{"compound": "zinc-blende gallium monoarsenide", "space_group": "F-43m", "system": "defect pair of an As-site vacancy and a B atom occupying a Ga lattice site (VAs–BGa), charge 0, spin 1/2, about Cs symmetry, nucleus: As with 4 Ga at 2.45 to 2.46 Å, 5.87 Å from the atom with the most spin, mean of 2 alike", "method": "r²SCAN on HSE06 geometries", "remark": "this charge is never the stable one; the isotropic part lacks core polarization; in a test radical the isotropic part was over 25% off the all-electron value", "isotropic ⁷⁵As hyperfine coupling a [MHz]": 84.1, "axial ⁷⁵As hyperfine coupling b (A∥ = a + 2b) [MHz]": 6.24}